First-principles data

* YSnP2 (space group P4/nmm): r²SCAN formation energy -0.9 eV/atom
* BaAl2Po4 (space group P4/nbm): r2SCAN+rVV10 formation energy -0.8 eV/atom